Simulation summary

Q: What does DFT-HSE06 give for W5Ta4 [#12] (using the W5Mo4 cell parameters)?
A: The DOS within ~0.2 eV of EF is 0.442 states/eV per atom.

Q: What does WC give for Sr2Ag [#58]?
A: The DOS within ~0.2 eV of EF is 0.683 states/eV per atom.

Task: estimate the MS-B86bl result for SrCd2Sn2 [#139] (using the SrCd2Ge2 cell parameters).
Answer: DOS within ~0.2 eV of EF 0.388 states/eV per atom

Q: What does optB86b-vdW give for B31 NiSi?
A: The DOS within ~0.2 eV of EF is 0.278 states/eV per atom.

Task: estimate the DFT (LDA) result for Hf3GaN2 [#71].
Answer: DOS within ~0.2 eV of EF 0.294 states/eV per atom

Task: estimate the DFT-HSE06 result for RhPt5 [#65] (biaxially strained by -3% in the (010) plane).
Answer: DOS within ~0.2 eV of EF 1.175 states/eV per atom, E_strain 29.68 meV atom⁻¹ and half-trace of the in-plane stress tensor (compression negative) -11.46 GPa

Task: estimate the WC result for Fe5Pb [#164].
Answer: DOS within ~0.2 eV of EF 0.682 states/eV per atom, spin polarisation in the vicinity of the Fermi level -26.56 % and largest on-site spin moment 2.559 Bohr magnetons

Q: What does DFT-r2SCAN give for Hf2Ta2CN3 [#65]?
A: The DOS within ~0.2 eV of EF is 0.290 states/eV per atom.

Q: What does PBEsol+SOC give for YPdHgGe2 [#119]?
A: The DOS within ~0.2 eV of EF is 0.248 states/eV per atom.

Task: estimate the r²SCAN+SOC result for VNbWC3 [I4mm].
Answer: DOS within ~0.2 eV of EF 0.459 states/eV per atom

Q: What does vdW-DF-cx give for Ta3Mo [#63] (using the V3Mo cell parameters)?
A: The DOS within ~0.2 eV of EF is 0.742 states/eV per atom.

Q: What does rev-vdW-DF2 give for MgLuScIn [#216]?
A: The DOS within ~0.2 eV of EF is 0.776 states/eV per atom and the average Fermi velocity is 2.963 10⁵ m/s.

Task: estimate the AM05 result for Pd5Ag3 [#65].
Answer: DOS within ~0.2 eV of EF 0.830 states/eV per atom

Task: estimate the DFT-HSE06 result for WPtCd [P4/nmm] (+3% biaxial strain in the (001) plane, other dimensions held).
Answer: DOS within ~0.2 eV of EF 0.433 states/eV per atom, E_strain 40.85 meV atom⁻¹ and half-trace of the in-plane stress tensor (compression negative) 11.51 GPa

Task: estimate the r²SCAN+D3(BJ) result for ScGe2 [Cmcm] (+1% biaxial strain in the (001) plane).
Answer: DOS within ~0.2 eV of EF 0.383 states/eV per atom, E_strain 1.834 meV atom⁻¹ and half-trace of the in-plane stress tensor (compression negative) 1.607 GPa

Task: estimate the TPSS result for LaPtPdAu [Pmmm].
Answer: DOS within ~0.2 eV of EF 0.272 states/eV per atom and average Fermi velocity 4.831 10⁵ m/s

Task: estimate the BEEF-vdW result for YIrZn [#63].
Answer: DOS within ~0.2 eV of EF 0.444 states/eV per atom

Task: estimate the DFT-PBEsol result for In2AlP2Sb [P-3m1].
Answer: DOS within ~0.2 eV of EF 0.366 states/eV per atom

Task: estimate the BEEF-vdW result for NbCuNi6 [#65] (at 8 GPa).
Answer: DOS within ~0.2 eV of EF 1.048 states/eV per atom

Task: estimate the DFT-HSE06 result for CaCo2Si2 [#139] (uniaxially strained by +3% along [110]).
Answer: DOS within ~0.2 eV of EF 0.224 states/eV per atom, E_strain 10.27 meV atom⁻¹ and σ (uniaxial, tension positive) 7.330 GPa

Task: estimate the HSEsol result for B2 CoAl (+4.5% [001]/[110] shear strain).
Answer: DOS within ~0.2 eV of EF 0.194 states/eV per atom, average Fermi velocity 3.797 10⁵ m/s, E_strain 12.32 meV atom⁻¹ and shearing stress 8.085 GPa

Q: What does DFT-PBEsol give for Hf2CSi [#31]?
A: The DOS within ~0.2 eV of EF is 0.444 states/eV per atom, the isotropic shear modulus μ (Hill approximation) is 61.04 GPa, the polycrystalline Young's modulus (Hill) is 141.3 GPa, the isotropic Poisson ratio (VRH) is 0.157, the longitudinal wave velocity of the polycrystalline aggregate is 3.754 km s⁻¹ and the transverse sound velocity vt of the polycrystalline aggregate is 2.394 km s⁻¹.

Task: estimate the DFT-PBEsol result for Fe3MgSn2 [#191].
Answer: DOS within ~0.2 eV of EF 0.665 states/eV per atom, spin polarisation in the vicinity of the Fermi level -36.71 %, isotropic shear modulus μ (Hill approximation) 57.91 GPa, polycrystalline Young's modulus (Hill) 148.2 GPa, single-crystal elastic constant C11 184.6 GPa and single-crystal elastic constant C12 89.31 GPa

Q: What does DFT-r2SCAN give for ScZr3C [#221]?
A: The DOS within ~0.2 eV of EF is 1.018 states/eV per atom, the direction-averaged Drude plasma frequency is 3.717 eV and the (ρλ)_avg over directions is 11.85 10⁻¹⁶ Ω m².

Q: What does DFT-HSE06 give for NbRuIrCo [#47] (at 1.5 GPa)?
A: The DOS within ~0.2 eV of EF is 0.464 states/eV per atom and the average Fermi velocity is 5.985 10⁵ m/s.

Q: What does DFT (LDA) give for Zr3Cu2NiGa3 [P-62m]?
A: The DOS within ~0.2 eV of EF is 0.504 states/eV per atom.

Q: What does DFT (LDA) give for Ba2SrGa2 [#164]?
A: The DOS within ~0.2 eV of EF is 0.825 states/eV per atom.

Task: estimate the DFT-PBEsol result for BaLaPt4 [#216] (using the CaLaPt4 cell parameters).
Answer: DOS within ~0.2 eV of EF 0.619 states/eV per atom, direction-averaged Drude plasma frequency 4.198 eV and (ρλ)_avg over directions 11.91 10⁻¹⁶ Ω m²

Task: estimate the DFT-r2SCAN result for LuGeS [#129].
Answer: DOS within ~0.2 eV of EF 0.288 states/eV per atom, isotropic shear modulus μ (Hill approximation) 60.63 GPa, polycrystalline Young's modulus (Hill) 148.9 GPa, single-crystal elastic constant C11 199.8 GPa, single-crystal elastic constant C12 49.80 GPa and single-crystal elastic constant C13 38.87 GPa

Task: estimate the DFT-PBEsol result for LaNi2P2 [#139].
Answer: DOS within ~0.2 eV of EF 0.373 states/eV per atom

Q: What does DFT-r2SCAN give for BaNa2La [P4/mmm] (on the lattice of BaCa2La)?
A: The DOS within ~0.2 eV of EF is 1.784 states/eV per atom, the average Fermi velocity is 2.221 10⁵ m/s, the direction-averaged Drude plasma frequency is 2.842 eV, the intraband plasma energy for polarisation parallel to the basal plane is 3.148 eV, the ωp ∥ c is 2.100 eV and the (ρλ)_avg over directions is 17.42 10⁻¹⁶ Ω m².

Q: What does HISS give for Hf2IrCo3 [R-3m]?
A: The DOS within ~0.2 eV of EF is 0.473 states/eV per atom, the spin polarisation in the vicinity of the Fermi level is -19.04 % and the largest on-site spin moment is 1.894 Bohr magnetons.